r2SCAN meta-GGA predicts that Na5HF4 [C2/m] has a mean nearest-neighbour (NN) distance of fluorine for a coordination number of 6 of 2.299 Å. HSE06 hybrid DFT gives Y6PtTe3S2 [C2/m] a DOS near E_F (about ±0.4 eV) of 0.331 states/eV per atom. HISS predicts that the (100) face of InTaO4 (indium tantalate) [Cmmm] (10.1 Å thin film) has a calculated VBM–CBM gap of 1.84 eV. PBE0 predicts that a S_Se^{0} center (site 1 of 3) in Ga8Se3S5 [P1] (periodic cell with 32 atoms) has a calculated widest gap in the density of states around E_F of 2.850 eV and a calculated gap between the highest occupied and lowest unoccupied levels of 2.850 eV. r2SCAN meta-GGA predicts that Hf2VN3 [P-3m1] (remark: doubtful) has a DOS near E_F (about ±0.2 eV) of 0.475 states/eV per atom. LAK predicts that a sheet of Re2SSe2Te [P-1] (2 monolayers) has an electron affinity χ of 3.91 eV. HISS gives the (010) face of Ca2AuGa [Amm2] (8.2 Å thin film) a DOS near E_F (about ±0.2 eV) of 0.652 states/eV per atom. rVV10 gives the (10-10) surface of U2Co3Si [P63/mmc] (8.7 Å film) a DOS near E_F (about ±0.2 eV) of 1.564 states/eV per atom, a spin polarization ratio near the Fermi energy of 17.29 % and a maximum spin magnetic moment on a single atom of 1.306 μB. OFR2 predicts that CsAuZnTe2 [C2/m] has a calculated widest gap in the density of states around E_F of 1.538 eV and a calculated gap between the highest occupied and lowest unoccupied levels of 1.538 eV. MACE-MPA-0+D3(BJ) (machine-learned potential) predicts that GaAlO3 [P2_1/m] has a cell volume per atom of 10.8 A^3/atom. HSE06 hybrid DFT gives the (010) surface of CaO2 [Pna21] (7.2 Å film) an electron affinity χ of 1.20 eV. DFT (PBEsol) predicts that Ra2YMoO6 [Fm-3m] has a DOS near E_F (about ±0.2 eV) of 0.347 states/eV per atom, a Hill shear modulus of 81.84 GPa, a Young's modulus (Voigt–Reuss–Hill average) of 207.5 GPa, an elastic stiffness coefficient c11 of 287.0 GPa, an elastic stiffness coefficient c12 of 80.12 GPa and an elastic stiffness coefficient c44 of 69.94 GPa.